Simulation summary

a-HfO2 on monolayer MoS2, O atom (bonded to 3 Hf at 2.02 to 2.07 Å; 5.0 Å from the defect's centre; 4.8 Å into the amorphous HfO2 from the other interface) at an O vacancy (charge 0; 4.2 Å into the amorphous HfO2 from the interface) in a stack | HSE06 ΔSCF on HSE06+D3(BJ) geometries (remark: atoms' shifts narrowly missed their lab check; one small model of the interface) | O 1s core-level shift relative to the same atom in the defect-free structure 0.02 eV
amorphous SiO2 with 4.1 Si-CH3 per nm², one impact of a neutral 25 eV Ar atom, incident along the normal, aimed at a point 0.1 Å from the middle of the widest gap between the top atoms, on a line that passes 1.83 Å from O 1.7 Å below the top and 1.53 Å from O 2.5 Å below the top, slab at 0 K | r²SCAN molecular dynamics (remark: one trajectory, not a mean; a learned potential made the glass) | maximum depth d_max of Ar below the topmost host atom (negative above it) 2.77 angstrom | distance of closest approach between the projectile and any C atom 2.85 angstrom | distance of closest approach between the projectile and any H atom 2.13 angstrom | distance of closest approach between the projectile and any O atom 1.77 angstrom | distance of closest approach between the projectile and any Si atom 1.76 angstrom
AlN(10-10), with one NH2 on each top Al and one H on each top N, band of the antisymmetric N-H stretch of hydrogen-bonded NH2 bonded to Al and Hf (one mode per cell) at the reacting site after the step N-H* + N-Hf(NH2)3* → (N)2Hf(NH2)2* + NH3 (earlier: HfCl4 binds at N-H and loses Cl as HCl, then NH3 replaces the grafted group's Cl with NH2, releasing HCl (three times)), 0.9 nm² cell | PBEsol (remark: not checked against measurements; the product may have lower forms) | surface-normal component of the infrared intensity per cell 0.2 km/mol
GaAlAs2 (P-4m2) with a substitutional Si concentration of 3.4×10²⁰/cm³ (3.12% of Ga lattice sites), ordered alloy, periodic array of neutral dopants, at the undoped r2SCAN lattice, no spin-orbit coupling | TASK on r²SCAN geometries (remark: not checked against measurements) | energy of the lowest split conduction-band-edge level in the doped crystal relative to the undoped edge -0.134 eV | spectral weight of the lowest level of the split conduction band edge 40 % | doping-induced energy shift of the second level from the bottom of the split CB edge manifold -0.044 eV | Bloch spectral weight of the next-to-lowest level of the split CB edge 48 %
reaction HCHO* → HCO* + H* on Ir(111) precovered with 1.9 hfac per nm², 1.61 nm² cell, hfac: hexafluoroacetylacetonate | RPBE//rev-vdW-DF2 (remark: any barrier to entering the layer is left out; the saddle is mainly another motion than the bond's breaking) | apparent activation energy relative to the gas-phase reactant 0.54 eV
amorphous oxide with a metal composition of In:Ga:Zn = 1:2:1, Ga atom (with a share of the trapped electrons; neighbours O at 1.91, 1.91 and 1.95 Å; nearest metal Ga at 2.48 Å; 1.52 Å from the defect) at an O vacancy (charge 0; the missing O was bonded to 1 In and 2 Ga; nearest metals Ga at 1.5 Å, Ga at 1.8 Å, In at 2.9 Å, In at 2.9 Å and Zn at 3.2 Å) | r2SCAN (remark: not checked against measurements; a learned potential made the glass; with the core hole its sign may differ) | initial-state Ga 1s core-level shift (CLS) from the mean Ga binding energy in the defect-free film 0.00 eV | initial-state Ga 1s core-level binding energy shift relative to the same atom in the defect-free structure 0.09 eV
an N vacancy near the interface of Si3N4 on the polar faces of GaN, 2.2 Å into the amorphous Si3N4 from interface 2, the N face, (000-1), of GaN against Si3N4, at a site bonded to 3 Si | r2SCAN (remark: one site in one model; a nearby site is lower; a lower state of another sort isn't counted; its rebonding leaves an atom further out short of a bond; not converged with the cell's size; the same calculation in HSE06 missed its lab check) | effective correlation energy U for defect charge q = +2 -0.42 eV
β-Ga2O3 [C2/m], Li on Ga's site next to Ti on Ga's site, charge 0, spin 1/2, on the Ga site with 4 O at a mean 1.84 Å and the Ga site with 6 O at a mean 2.00 Å, about C1 symmetry, nucleus: Ti with 6 O at 1.75 to 2.21 Å, part of the defect, 4.52 Å from the atom with the most spin | r²SCAN on HSE06 geometries | net unpaired spin inside the atomic Voronoi polyhedron 0.000 electrons
oxidative addition RhH(CO)3(g) + CH3OH(g) → RhH2(CH3O)(CO)3(g) | PBE0-D3(BJ)//ωB97X-D3(BJ) (remark: the same calculation in ωB97M-V missed its lab check on activation energies) | enthalpy barrier at 298 K with respect to the free reactants on the singlet potential energy surface 153.5 kJ/mol
Se-substituted two-Si-backed N dangling bond in the interface region of Si3N4 on polar Al0.25Ga0.75N surfaces, 1.8 Å into the amorphous Si3N4 from interface 2, the N face, (000-1), of Al0.25Ga0.75N against Si3N4 | HISS (remark: one site in one model; the same calculation in HSE06 missed its lab check) | (+1/0) charge transition level above the VBM of Al0.25Ga0.75N 1.68 eV
thermal ALD of TiSi2 on Si/Ti-terminated C54-TiSi2(131) (axes a < b < c) from TiBr4, then SiHCl3, then H2, doses: 10 Pa for 2 s then 100 Pa for 10 s then 100 Pa for 10 s, with 5 s purges | a mean-field microkinetic model on optB88-vdW//rev-vdW-DF2 (worse than guessing on published processes) (remark: this model missed its lab check; some by-products' volatility is assumed; no growth of TiSi2; that may be false, as this functional puts deposition too far uphill) | net Si gain per ALD cycle at a substrate temperature of 100 °C -0.010 atoms/nm² | net Ti gain per ALD cycle at a substrate temperature of 100 °C 0.00 atoms/nm² | net Si gain per ALD cycle at a substrate temperature of 200 °C 0.00 atoms/nm² | net Ti gain per ALD cycle at a substrate temperature of 200 °C 0.00 atoms/nm²
bromellite (BeO), missing oxygen atom, net spin 0 μB at charge -2 and 1 μB at charge -3 | DD-r²SCAN (remark: one charge is never the lowest (negative U)) | mass-weighted displacement ΔQ between charge states -2 and -3 2.62 amu^½ Å | maximum atomic displacement between charge states -2 and -3 0.63 angstrom
hydroxylated α-Al2O3(0001), with 15.3 bridging OH per nm², O atom (in C4H10O2Si; bonded to C and Si; accepting an H bond from O; one of 2 alike) of the adsorbed product of the step O-H* + O-Si(OEt)3* → (O)2Si(OEt)2* + EtOH (earlier: Si(OEt)4 binds at O-H and loses OEt as EtOH), coverage 0.73 per nm² | HSE06 ΔSCF on r²SCAN+rVV10 geometries (remark: not checked against measurements; the product may have lower forms) | O 1s core-level shift (CLS) referenced to O bonded to C and Si in gas-phase tetraethoxysilane -0.93 eV
bromine-doped In2O3 (Ia-3) with [Br_O] = 1.9×10²¹ cm⁻³ (4.17% of that sublattice), periodic array of neutral dopants, at the undoped r2SCAN lattice, no spin-orbit coupling | LAK on r²SCAN geometries (remark: not checked against measurements) | dopant-induced energy shift of the lowest-lying state split from the valence-band edge -0.084 eV | spectral weight in the lowest-energy level arising from valence band edge splitting 8 % | doping shift ΔE_v of the second-lowest-energy component of the split VB edge -0.032 eV | weight of the second-lowest split VBM level in the spectral function 64 % | doping-induced shift of the third-lowest level into which the valence band edge splits 0.058 eV | spectral weight of the third-lowest component of the split valence band edge 8 %
InAlP2 in space group P-4m2 doped to 6.8×10²⁰ cm⁻³ with Se on the P sublattice (3.12% of sites), ordered alloy, periodic array of neutral dopants, at the undoped r2SCAN lattice, no spin-orbit coupling | TASK on r²SCAN geometries (remark: the same calculation in HSE06 missed its lab check) | m_opt,∥c (undoped host, RBA, matched electron concentration) 0.373 m_0 | m*_opt ⊥ c (undoped host, rigid bands, same n) 0.539 m_0
hexagonal La2O3 [P-3m1], Hf on La's site next to a vacancy of O, charge -2, spin 3/2, on the O site with 4 La at a mean 2.39 Å, about C3v symmetry, nucleus: La with 7 O at 2.39 to 2.79 Å, 3.87 Å from the atom with the most spin, mean of 3 alike | r²SCAN on HSE06 geometries (remark: the ground state is unsure) | net unpaired spin inside the atomic Voronoi polyhedron 0.035 electrons
loss of one Cl atom from adsorbed RhCl(CO)2 to the Rh(211) surface, leaving Rh(CO)2* and Cl*, at a CO precoverage of 7.5 per nm², 1.07 nm² cell | r²SCAN+rVV10//rev-vdW-DF2 (remark: the same calculation in rev-vdW-DF2 missed its lab check on clean surfaces' barriers; any barrier to entering the layer is left out; the slab's lower magnetic state isn't used) | apparent activation energy relative to the gas-phase reactant -3.37 eV
amorphous oxide with a metal composition of In:Ga:Zn = 4:2:3, Zn atom (neighbours O at 1.88, 2.12 and 2.12 Å; H at 1.57 Å; nearest metal In at 2.83 Å; 1.57 Å from the defect) at an O vacancy holding one H (charge 0; as H on metal; the missing O was bonded to 3 In and 1 Zn; nearest metals In at 1.9 Å, In at 2.4 Å, Zn at 2.5 Å, In at 2.6 Å and Zn at 3.6 Å) | LAK on r²SCAN geometries (remark: a learned potential made the glass; it may ionize in a larger cell; this form is never the stable one in HSE06) | site-projected s spin magnetisation (PAW sphere) 0.012 electrons | p-orbital spin population in the atom's PAW sphere 0.008 electrons | atomic d spin population ρ_d within the PAW radius 0.008 electrons
a-HfO2 on monolayer WSe2, O atom (bonded to 1 H at 0.96 Å and 2 Hf at 2.13 Å; bonded to the added H; 1.6 Å into the amorphous HfO2 from the interface) at an O vacancy with added H (charge +3; 0.9 Å into the amorphous HfO2 from the interface) in a stack | PBEsol ΔSCF on HSE06+D3(BJ) geometries (remark: atoms' shifts narrowly missed their lab check; one small model of the interface; includes a wider rearrangement of the stack; an unsure alignment; atoms move off their sites; the passivant doesn't stay bonded at the defect) | O 1s CLS vs. mean BE inside defect-free a-HfO2 1.94 eV | ΔE_init(O 1s) relative to the mean binding energy inside defect-free a-HfO2 1.24 eV | O 1s binding energy shift arising from final-state effects, relative to the average line inside the amorphous HfO2 in the absence of the defect 0.70 eV
c-In2O3, nickel interstitial, charge +4, no free-carrier scattering | r²SCAN + T-matrix and Boltzmann transport (remark: this method missed its lab check on dopants that give free carriers; the defect's scattering is probably a little low) | 300 K lattice thermal conductivity at a defect density of 1E17 cm-3 13.4 W m-1 K-1 | lattice component of the thermal conductivity at 300 K with 1 × 10¹⁸ defects per cm³ 13.3 W m-1 K-1 | lattice heat conductivity for 1 × 10¹⁹ defects per cubic centimeter at 300 K 12.0 W m-1 K-1 | lattice thermal conductivity κ_L (300 K, 1e20 defects/cm³) 7.80 W m-1 K-1
an O vacancy near the interface of orthorhombic HfO2(100) on amorphous Al2O3, 0.1 Å into the orthorhombic HfO2 from interface 2, at a site bonded to 1 Al + 2 Hf, Fermi level at the VBM of orthorhombic HfO2, against O2 molecules | HSE06 (remark: one site in one model; not checked against measurements) | E_form(q = +2) -2.16 eV | E_form(q = +1) 2.47 eV | E_form(q = 0) 6.36 eV | E_form(q = -1) 11.90 eV
bare β-Si3N4(10-10), C atom (bonded to 3 H and Si; C-Si 1.86 Å) of intact adsorbed SiMe3Cl, coverage 0.76 per nm² | HSE06 ΔSCF on r²SCAN+rVV10 geometries (remark: its lab check passed, but had no case like this; at best metastable, as a reacted form is lower) | C 1s core-level binding energy (CLBE, from the surface's pre-adsorption vacuum level, aligned to one measured peak) 291.06 eV
baddeleyite (ZrO2), calcium atom occupying a zirconium lattice site adjacent to a silicon atom occupying a zirconium lattice site, charge -2, C1 symmetry | HSE06 at r²SCAN's lattice | interatomic distance d_Si–O from the defect Si, averaged over 3 adjacent O atoms 1.648 angstrom
Al3Ni2 [P-3m1], B at a vacancy trap on the Ni sublattice | r²SCAN+rVV10 on rescaled r²SCAN geometries (remark: not checked against measurements; the lowest interstitial has a host atom off its site, which may take a high barrier to reach; in the undisturbed crystal it would dissolve less, bind to vacancies more strongly and perhaps move faster) | log₁₀(N_vac/N_host) for a trapped B fraction of 0.5 at T = 100 °C -17.8 | log₁₀(N_vac/N_host) for a trapped B fraction of 0.5 at T = 400 °C -9.7 | log₁₀(N_vac/N_host) for a trapped B fraction of 0.5 at T = 800 °C -6.0